Computed values

Compound  Symmetry  Functional  Result
Ti$_{6}$Mn$_{2}$Sr$_{7}$BaO$_{24}$  Amm2, no. 38  r2SCAN+U  magnetic moment 0.00 μB/atom
AlCu$_{2}$Sr  R3m, no. 160  DFT-r2SCAN  number of electrons in occupied 3d states per Cu atom 9.8; E$_{F}$-referenced center of mass of the occupied Cu 3d partial DOS -3.17 eV; number of electrons in occupied 3p states per Al atom 3.1; E$_{F}$-referenced center of mass of the occupied Al 3p partial DOS -2.30 eV
AgNH$_{3}$I  P2$_{1}$/m, no. 11  r2SCAN+rVV10  volume 15.4 Å^3/atom
GaZn$_{4}$Ni$_{15}$  P4/mmm, no. 123  DFT-r2SCAN  principal EFG component V$_{zz}$ at the Ga site -0.34 ×10²¹ V/m²; EFG asymmetry parameter η at the Ga site 0.00; magnitude of C$_{Q}$(Ga) 1.40 MHz; highest ν$_{NQR}$(Ga) 0.701 MHz
NpCe$_{3}$Rb$_{3}$S$_{8}$  R-3m, no. 166  r2SCAN+rVV10  volume 31.0 Å^3/atom
Ti$_{2}$Cu$_{2}$Nd$_{2}$Ba$_{2}$O$_{11}$  P4/mmm, no. 123  DFT-r2SCAN  net moment of the non-4f electrons 0.00 μB per formula unit
Ba$_{2}$IClF$_{2}$  P4mm, no. 99  r2SCAN+rVV10  principal EFG component V$_{zz}$ at the I site 1.32 ×10²¹ V/m²; EFG asymmetry parameter η at the I site 0.00; magnitude of C$_{Q}$(I) 21.9 MHz; highest ν$_{NQR}$(I) 6.58 MHz; principal EFG component V$_{zz}$ at the Cl site -2.66 ×10²¹ V/m²; EFG asymmetry parameter η at the Cl site 0.00
BiLaLiH  P4/nmm, no. 129  r2SCAN shifted to the HSE06 gap+SOC  n$_{∞}$ 4.16; ε$_{inf}$ 17.3; RI at 589 nm 3.82; static electronic birefringence 0.088; Δn at 589 nm 0.508; E$_{onset}$ (direct absorption, α = 1/μm) 0.65 eV
CuNa$_{2}$P  Cmcm, no. 63  DFT-HSE06  calculated bandgap energy 1.32 eV
Co$_{2}$TiMg$_{3}$  Fd-3m, no. 227  DFT-r2SCAN  mean Bader charge on magnesium atoms 1.40 e; mean Bader charge on titanium atoms 0.92 e; mean Bader charge on cobalt atoms -2.56 e
Fe$_{3}$AsN  I4/mcm, no. 140  DFT-r2SCAN  formation enthalpy 0.00 eV per atom
Cr$_{2}$Rb$_{3}$Br$_{9}$  P6$_{3}$/mmc, no. 194  r2SCAN+U+rVV10  volume 30.4 Å^3/atom
RhMnTiHf  F-43m, no. 216  DFT-r2SCAN  450 nm reflectance 61 %; 550 nm reflectance 57 %; 633 nm reflectance 57 %; 650 nm reflectance 57 %
ordered Hf$_{2}$Sn$_{0.5}$Ge$_{0.5}$  P4/mcc, no. 124  DFT-r2SCAN  ρλ product along the least favorable axis 35.3 ×10⁻¹⁶ Ω m²
YbNa$_{4}$Ge$_{2}$Se$_{6}$  C2, no. 5  DFT-r2SCAN  shortest Ge–Se bond length 2.37 Å; shortest Na–Se bond length 2.95 Å; shortest Yb–Se bond length 2.97 Å
Tl3NbSe4  I-43m  r2SCAN shifted to the HSE06 gap+SOC  n$_{∞}$ 2.87; ε$_{inf}$ 8.23; RI at 589 nm 3.29; E$_{onset}$ (direct absorption, α = 1/μm) 2.52 eV; calculated optical absorption onset relative to E$_{g}$ 0.16 eV; E$_{onset}$ (direct absorption, α = 10/μm) 2.75 eV
Zn$_{4}$HfSc$_{5}$  P4/mmm, no. 123  DFT-r2SCAN  C11 132 GPa; C12 49.9 GPa; C13 64.8 GPa; C33 115 GPa; C44 77.8 GPa; C66 63.1 GPa
Co$_{6}$Nb$_{5}$Ta$_{2}$  R-3m, no. 166  DFT-r2SCAN  total DOS at the Fermi energy calculated with SOC 0.93 per eV per atom; cohesion energy calculated with SO coupling 5.84 eV per atom
Rh$_{3}$Mg$_{2}$As  R-3m, no. 166  DFT-r2SCAN  ρλ product along the least favorable axis 23.2 ×10⁻¹⁶ Ω m²
Sn$_{2}$AlY$_{5}$  I4/mcm, no. 140  DFT-r2SCAN  calculated E$_{gap}$ with SO coupling 0.00 eV
AlScY$_{2}$O$_{6}$  P2$_{1}$/c, no. 14  DFT-r2SCAN  valence-band separation E$_{v1}$ − E$_{v2}$ 0.01 eV
C16H13BrO  P-1  r2SCAN+rVV10  electron effective mass m* along a direction tilted 20° from the reciprocal axis b* 4.3 m_0; electron effective mass at 19° from the a axis 16 m_0
beta-LiVO$_{5}$P  -  DFT-HSE06  magnitude of the largest V magnetic moment within atomic spheres 0.72 μB
ZrRu2Zn  P4/mmm  DFT-r2SCAN  magnetic moment 0.14 μB/atom